Simulation summary

Task: estimate the r2SCAN meta-GGA result for monoclinic CsH2PO3 (cesium dihydrogen phosphite) (P2_1/c).
Answer: one-dimensional rms displacement of Cs atoms at 298 K 0.172 angstrom, one-dimensional rms displacement of H atoms at 298 K 0.230 angstrom, one-dimensional rms displacement of P atoms at 298 K 0.160 angstrom and one-dimensional rms displacement of O atoms at 298 K 0.196 angstrom

Task: estimate the r2SCAN meta-GGA result for cubic Mg2HfO4 (Fd-3m).
Answer: one-dimensional rms displacement of Mg atoms at 298 K 0.071 angstrom, one-dimensional rms displacement of Hf atoms at 298 K 0.060 angstrom and one-dimensional rms displacement of O atoms at 298 K 0.075 angstrom